SmRhP (I41md, #109) / DFT-r2SCAN / magnetic moment per atom 1.80 μ_B/atom
Ga3AlPBi3 (Pmm2) / MACE-MPA-0 (machine-learned potential) / Hill-averaged shear modulus GH 16.94 GPa / Young's modulus (Voigt–Reuss–Hill average) 45.36 GPa / Voigt-Reuss-Hill Poisson ratio ν_VRH 0.339 / polycrystalline longitudinal elastic wave velocity vl 3.319 km s⁻¹ / speed of sound (shear waves, polycrystal) 1.637 km s⁻¹ / elastic-constant Debye temperature TD 177.4 K
MnCo2Tl3 (P4/mmm, #123) / DFT-PBEsol / magnetic moment per atom 0.79 μ_B/atom
SrAg2GeS2Se2 (P1, #1), biaxially strained by -2% in the (010) plane / DFT-r2SCAN / (010) out-of-plane strain 3.234 %
La5Cd2Sn (I4/mcm, #140), -3.6% (001) biaxial strain, out-of-plane dimension fixed / r²SCAN+D3(BJ)-ATM+SOC / DOS near EF (about ±0.4 eV) 1.143 states/eV per atom
Li3AsO4 (P-43n, #218), biaxially strained by -3% in the (001) plane / DFT-PBEsol / computed min. direct gap 3.889 eV
MoRu5 (Cmmm, #65) / DFT-PBEsol / DOS near EF (about ±0.2 eV) 1.090 states/eV per atom
W2Mo2CrN5 (P3m1, #156) / MACE-MPA-0 (machine-learned potential) / V/N 9.7 Å^3/atom
Ti2NbMoSe8 (Cm, #8) / DFT-HSE06 / magnetic moment per atom 0.08 μ_B/atom
CBrN (P4/nmm, #129), under 1 GPa / vdW-DF3-opt1 / lowest zone-center optical phonon frequency (negative if imaginary) 78.46 1/cm
ordered Ba0.5Ca2.5IrO6 (P1, #1) / DFT-PBEsol / ΔHf -2.17 eV per atom
HfZrAl (P63/mmc, #194) / vdW-DF / ΔHf -0.32 eV per atom